DFT results

| formula | space group | case | functional | length of lattice vector a [Å] | lattice parameter b [Å] | lattice constant c [Å] | density ρ [g/cm3] | nearest-neighbor distance averaged over all atoms [Å] | min. Nb–1NN distance [Å] |
|---|---|---|---|---|---|---|---|---|---|
| TiNb5C3N3 | Cm | -2.4% biaxial strain in the (010) plane | GGA-PBE | 13.32 | 3.185 | 6.141 | 7.734 | 2.142 | 2.103 |